Computed values

Within DFT-r2SCAN, B4OsU (No. 65) is found to have a formation energy of -0.53 eV/atom. Within DFT-HSE06, BaMg2O7Si2 (No. 15) is found to have a formation energy of -3.01 eV/atom. NdTi3Sb4 (Fmmm) was studied in DFT-PBE, where its formation energy equals -0.70 eV/atom. Within r2SCAN+rVV10, Tl3BiS3 (R3m) is found to have a formation energy of -0.42 eV/atom. Within DFT-r2SCAN, Eu2FeH6 (No. 225) is found to have a formation energy of -0.58 eV/atom. Within r2SCAN+rVV10, MgZr2Br6 (P-3m1) is found to have a formation energy of -1.56 eV/atom. Y2CrTe4 (P2/m) was studied in DFT-PBE, where its formation energy equals -0.94 eV/atom. Within DFT-r2SCAN, La2O13Th5 (No. 166) is found to have a formation energy of -4.07 eV/atom. VO2F (Cmcm) was studied in DFT-r2SCAN, where its formation energy equals -2.60 eV/atom. Within DFT-r2SCAN, LaZnSn (P-6m2) is found to have a formation energy of -0.72 eV/atom. CsHgS3Sb (No. 36) was studied in r2SCAN+rVV10, where its formation energy equals -0.62 eV/atom. N2O4S4 (No. 1) was studied in r2SCAN+D4, where its formation energy equals -0.30 eV/atom. HgLuSe3Tl (No. 2) was studied in rev-vdW-DF2, where its formation energy equals -0.93 eV/atom. geikielite (magnesium titanium trioxide) (No. 148) was studied in r2SCAN+rVV10, where its formation energy equals -3.29 eV/atom. As measured, it has a formation enthalpy of -1573 kJ/mol (geikielite, rhombohedral, 298 K). Within DFT-r2SCAN, HgSrZn (No. 194) is found to have a formation energy of -0.42 eV/atom. Within r2SCAN+rVV10, As2BaTc2 (No. 139) is found to have a formation energy of -0.63 eV/atom. Within r2SCANh, FHfO3Y (No. 227) is found to have a formation energy of -3.89 eV/atom. Within HSE06+D3, Hg4CdO5 (C2) is found to have a formation energy of -0.44 eV/atom. Within PBE0, orthorhombic sodium borofluoride is found to have a formation energy of -3.10 eV/atom. In experiments on it, the formation enthalpy is -1843.5 kJ/mol (298 K). Within r2SCAN+rVV10, AsTeBr (P3m1) is found to have a formation energy of -0.25 eV/atom. Within DFT-r2SCAN, BeCo4Ni4Si4Th (No. 140) is found to have a formation energy of -0.55 eV/atom. Within DFT-PBE, lanthanum monochloride (No. 225) is found to have a formation energy of -1.54 eV/atom. K2CrAs2 (Cmcm) was studied in DFT-r2SCAN, where its formation energy equals -0.52 eV/atom. Within DFT-r2SCAN, KPbIO6 (P312) is found to have a formation energy of -0.85 eV/atom.